- an extra O atom in amorphous W39Si23N38, in one cell, at the most stable site, with nearby atoms Si 1.69, Si 1.74, W 2.17 Å away: r2SCAN (remark: a learned potential made the glass) Bader charge of O -1.58 e, rough partial volume of O 7.8 Å³, largest displacement of a host atom (one of Si) 1.00 Å
- fluorinated monoclinic HfO₂(001) with 7.6 × 10¹⁴ bridging F atoms/cm², O atom (bonded to C, and to Hf of the surface) of intact adsorbed acetic acid, at a coverage of 0.95/nm²: r2SCAN on r2SCAN+rVV10 geometries (remark: one of several forms of this termination; the surface is metastable, as it has a lower form) Bader charge of O (ground state) -1.25 e, Bader charge of O (with the core hole, counting its charge) -0.72 e, adsorbate's gain of Bader electrons with the core hole (which overstates the charge transfer) 0.16